Calculated properties

According to DFT-r2SCAN, Li2CdSn (space group Fm-3m) has a bulk modulus of 40 GPa.